Q: What does r2SCAN+rVV10 give for orthorhombic Zn3MoN4 (zinc molybdenum nitride) (Pmn2_1)?
A: The bulk elastic modulus is 165 GPa.

Q: What does the study of a defect (r2SCAN, against HSE06's band edges, with one trapped carrier's self-interaction removed) give for interstitial Li in Sc4Hf3O12 (P-1)?
A: The defect formation enthalpy at mid-gap E_F under the growth conditions most favourable to the defect is -0.90 eV and the interstitial E_f at E_F = E_g/2 (elemental chemical potential) is -1.41 eV.